Calculated properties

| crystal | system | method | remark | harmonic wavenumber of the band's lowest mode [cm-1] | harmonic wavenumber of the band's highest mode [cm-1] | harmonic wavenumber (as seen by a field normal to the surface) [cm-1] | harmonic wavenumber (as seen by a field parallel to the surface) [cm-1] |
|---|---|---|---|---|---|---|---|
| Q³ α-cristobalite SiO2(101) surface (4.9 SiOH nm⁻²) | band of the bend of OH bonded to Si (mixed with the Si-O stretch of OH bonded to Si; motion of the slab's own bonds; the higher in wavenumber of 2 such; 4 modes per cell) at the reacting site before the step O-H* + SiPh(OMe)3 → O-SiPh(OMe)2* + MeOH, in-plane cell area of 1.6 nm² | r²SCAN+rVV10 | such values missed their lab check in r2SCAN+rVV10 | 950 | 983 | 951 | 962 |
| Si(100)-(2×1), with one NH2 and one H on each dimer, and every NH2 on the same side of the row | band of the bend of SiH bonded to three Si (4 modes per cell) at the reacting site after the step N-H* + MoO2Cl2 → N-MoO2Cl* + HCl, 1.2 nm² cell | r²SCAN+rVV10 | the product may have lower forms | 606 | 636 | 607 | 614 |